First-principles data

TiN (#225), freestanding 0.94-nm-diameter nanowire oriented along the [111] direction, 54 atoms/cell, cell formula Ti27N27 by PBEsol on rescaled r²SCAN geometries (remark: not checked against measurements) -> energy per atom relative to the bulk crystal at 0 K 0.786 eV/atom, energy relative to bulk, normalised to the nominal surface area (T = 0 K) 3.17 J/m^2
AlPt (#198), freestanding 0.95-nm-diameter nanowire oriented along the [110] direction, 34 atoms/cell, cell formula Al17Pt17 by PBEsol on rescaled r²SCAN geometries (remark: not checked against measurements; partly reconstructed from the ideal cut) -> energy per atom relative to the bulk crystal at 0 K 0.836 eV/atom, energy relative to bulk, normalised to the nominal surface area (T = 0 K) 2.21 J/m^2
AlCo (#221), unsupported (111) film with a thickness of 3.02 nm, made, 37 atomic layers, symmetric Al termination by r²SCAN on rescaled PBEsol geometries (remark: not checked against measurements) -> per-atom excess energy E_exc vs. bulk (0 K, extra atoms vs. Al metal) 0.095 eV/atom, excess energy per unit nominal surface area at 0 K with metallic aluminum as the reference for surplus atoms 2.04 J/m^2
Ru (#194), unsupported (0001) film with a thickness of 0.43 nm, made, 2 monolayers by RPBE on rescaled r²SCAN geometries (remark: not checked against measurements) -> energy per atom relative to the bulk crystal at 0 K 0.935 eV/atom, energy relative to bulk, normalised to the nominal surface area (T = 0 K) 2.31 J/m^2
W (#229), freestanding 1.01-nm-diameter nanowire oriented along the [100] direction, 16-atom repeat unit by DFT-r2SCAN (remark: not checked against measurements) -> energy per atom relative to the bulk crystal at 0 K 1.488 eV/atom, energy relative to bulk, normalised to the nominal surface area (T = 0 K) 3.78 J/m^2
Co (#194), unsupported (11-20) film with a thickness of 0.49 nm, made, 4 monolayers by RPBE on rescaled PBEsol geometries (remark: not checked against measurements) -> energy per atom relative to the bulk crystal at 0 K 0.612 eV/atom, energy relative to bulk, normalised to the nominal surface area (T = 0 K) 2.22 J/m^2
Pd2Si (#189), unsupported (0001) film with a thickness of 0.55 nm, made, 3 atomic layers thick, both Pd/Si surface layers 1.75 Å above the subsurface Pd/Si layer as cut by DFT-r2SCAN (remark: not checked against measurements) -> formation energy per atom relative to the bulk compound at 0 K (chemical potential of excess atoms taken from silicon in the diamond structure) 0.487 eV/atom, 0 K surface excess energy per nominal area with a diamond-cubic silicon reservoir for off-stoichiometric atoms 1.50 J/m^2
MoP (P-6m2), free-standing 1.21 nm diameter [2-1-10] nanowire, 26 atoms per repeat, as Mo13P13 by RPBE on rescaled r²SCAN geometries (remark: not checked against measurements) -> energy per atom relative to the bulk crystal at 0 K 0.624 eV/atom, energy relative to bulk, normalised to the nominal surface area (T = 0 K) 2.08 J/m^2
NiSi2 (#225), freestanding 1.66-nm-diameter nanowire oriented along the [100] direction, 90 atoms/cell, cell formula Ni30Si60 by PBEsol on rescaled r²SCAN geometries (remark: not checked against measurements) -> energy per atom relative to the bulk crystal at 0 K 0.301 eV/atom, energy relative to bulk, normalised to the nominal surface area (T = 0 K) 1.54 J/m^2
Mo (#229), unsupported (111) film with a thickness of 0.73 nm, made, 8 monolayers by DFT-r2SCAN (remark: not checked against measurements) -> energy per atom relative to the bulk crystal at 0 K 0.897 eV/atom, energy relative to bulk, normalised to the nominal surface area (T = 0 K) 3.33 J/m^2
Al (#225), unsupported (111) film with a thickness of 0.23 nm, made, 1 monolayer by RPBE on rescaled r²SCAN geometries (remark: not checked against measurements) -> energy per atom relative to the bulk crystal at 0 K 0.736 eV/atom, energy relative to bulk, normalised to the nominal surface area (T = 0 K) 0.83 J/m^2
AlNi (#221), freestanding 1.15-nm-diameter nanowire oriented along the [110] direction, 36 atoms/cell, cell formula Al18Ni18 by PBEsol on rescaled r²SCAN geometries (remark: not checked against measurements) -> energy per atom relative to the bulk crystal at 0 K 0.602 eV/atom, energy relative to bulk, normalised to the nominal surface area (T = 0 K) 2.37 J/m^2
Os (#194), freestanding 0.73-nm-diameter nanowire oriented along the [0001] direction, 13-atom repeat unit by RPBE on rescaled r²SCAN geometries (remark: not checked against measurements) -> energy per atom relative to the bulk crystal at 0 K 1.786 eV/atom, energy relative to bulk, normalised to the nominal surface area (T = 0 K) 3.67 J/m^2
Mo3Si (#223), freestanding 0.55-nm-diameter nanowire oriented along the [100] direction, 8 atoms/cell, cell formula Mo6Si2 by RPBE on rescaled r²SCAN geometries (remark: not checked against measurements) -> energy per atom relative to the bulk crystal at 0 K 1.674 eV/atom, energy relative to bulk, normalised to the nominal surface area (T = 0 K) 2.49 J/m^2
AlRh (#221), unsupported (110) film with a thickness of 0.84 nm, made, 4 monolayers by PBEsol on rescaled r²SCAN geometries (remark: not checked against measurements) -> energy per atom relative to the bulk crystal at 0 K 0.409 eV/atom, energy relative to bulk, normalised to the nominal surface area (T = 0 K) 2.10 J/m^2
IrSi (Pnma), free-standing 0.83 nm thick (100) film, 9 atomic layers, both faces Si-terminated and cut 1.00 Å above the next Ir layer by DFT-r2SCAN (remark: not checked against measurements) -> energy per atom relative to the bulk crystal at 0 K 0.586 eV/atom, energy relative to bulk, normalised to the nominal surface area (T = 0 K) 2.76 J/m^2
TiSi (#62), unsupported (010) film with a thickness of 0.18 nm, made, 1 monolayer by PBEsol on rescaled r²SCAN geometries (remark: not checked against measurements; partly reconstructed from the ideal cut) -> energy per atom relative to the bulk crystal at 0 K 2.380 eV/atom, energy relative to bulk, normalised to the nominal surface area (T = 0 K) 2.37 J/m^2
Ta (Im-3m), free-standing 2.98 nm thick (100) film, 18 atomic layers by DFT-r2SCAN (remark: not checked against measurements) -> energy per atom relative to the bulk crystal at 0 K 0.201 eV/atom, energy relative to bulk, normalised to the nominal surface area (T = 0 K) 2.64 J/m^2
Ir (#225), freestanding 1.24-nm-diameter nanowire oriented along the [110] direction, 23-atom repeat unit by PBEsol on rescaled r²SCAN geometries (remark: not checked against measurements) -> energy per atom relative to the bulk crystal at 0 K 0.902 eV/atom, energy relative to bulk, normalised to the nominal surface area (T = 0 K) 3.16 J/m^2
Au (#225), freestanding 0.47-nm-diameter nanowire oriented along the [100] direction, 4-atom repeat unit by PBEsol on rescaled r²SCAN geometries (remark: not checked against measurements) -> energy per atom relative to the bulk crystal at 0 K 1.443 eV/atom, energy relative to bulk, normalised to the nominal surface area (T = 0 K) 1.56 J/m^2
AlTi (#123), unsupported (111) film with a thickness of 0.69 nm, made, hkl in the 4-atom cell basis, number of atomic layers = 3 by PBEsol on rescaled r²SCAN geometries (remark: not checked against measurements) -> energy per atom relative to the bulk crystal at 0 K 0.539 eV/atom, energy relative to bulk, normalised to the nominal surface area (T = 0 K) 1.89 J/m^2
RuSi (#221), freestanding 0.93-nm-diameter nanowire oriented along the [100] direction, 16 atoms/cell, cell formula Ru8Si8 by PBEsol on rescaled r²SCAN geometries (remark: not checked against measurements) -> energy per atom relative to the bulk crystal at 0 K 0.822 eV/atom, energy relative to bulk, normalised to the nominal surface area (T = 0 K) 2.48 J/m^2
Cu (#225), unsupported (111) film with a thickness of 2.27 nm, made, 11 monolayers by PBEsol on rescaled r²SCAN geometries (remark: not checked against measurements) -> energy per atom relative to the bulk crystal at 0 K 0.100 eV/atom, energy relative to bulk, normalised to the nominal surface area (T = 0 K) 1.61 J/m^2
RhSi (#62), freestanding 0.75-nm-diameter nanowire oriented along the [010] direction, 10 atoms/cell, cell formula Rh5Si5 by RPBE on rescaled r²SCAN geometries (remark: not checked against measurements) -> energy per atom relative to the bulk crystal at 0 K 0.886 eV/atom, energy relative to bulk, normalised to the nominal surface area (T = 0 K) 1.91 J/m^2